When a Fe interstitial in β-trisilicon tetranitride (charge +2, spin 2, about Ci symmetry, nucleus: Si with 4 N at 1.70 to 1.77 Å, 2.83 Å from the atom with the most spin, mean of 2 alike, the higher in isotropic coupling's size of 2 such) is calculated with DFT-HSE06, the ∫(ρ↑ − ρ↓) dV over the atom's Voronoi cell is -0.001 electrons and the p-projected spin magnetization within the atom's PAW sphere is -0.001 electrons.
When a Ru interstitial in elemental silicon (Si) (charge +1, spin 1/2, about D2d symmetry, nucleus: Si with 4 Si at 2.35 to 2.37 Å, 4.51 Å from the atom with the most spin, mean of 8 alike) is calculated with PBEsol on HSE06 geometries, the ∫(ρ↑ − ρ↓) dV over the atom's Voronoi cell is 0.004 electrons.
When a B–B defect pair (B_C–B_C) in 4H-carborundum (P6₃mc, hexagonal) (4H polytype, charge +1, spin 1/2, on the quasi-cubic site of C and the quasi-cubic site of C, about C1 symmetry, nucleus: Si with 3 C at 1.88 to 1.89 Å and 1 B at 1.97 Å, 1.97 Å from the atom with the most spin) is calculated with r2SCAN on HSE06 geometries (remark: probably depends on the cell's size), the ∫(ρ↑ − ρ↓) dV over the atom's Voronoi cell is 0.019 electrons.
We ran r2SCAN on HSE06 geometries on a Ti substitutional on Hf in baddeleyite-type hafnium(IV) oxide (charge -2, spin 1, about C1 symmetry, nucleus: Hf with 7 O at 2.04 to 2.28 Å, 3.38 Å from the atom with the most spin) and found that its ∫(ρ↑ − ρ↓) dV over the atom's Voronoi cell is 0.018 electrons.
We ran r2SCAN on HSE06 geometries on an Al–C defect pair (Al_Si–C_Si) in quartz (silicon(IV) oxide) (P3₂21, trigonal) (charge +1, spin 1, about C1 symmetry, nucleus: Si with 4 O at 1.59 to 1.68 Å, 4.41 Å from the atom with the most spin) and found that its ∫(ρ↑ − ρ↓) dV over the atom's Voronoi cell is -0.011 electrons.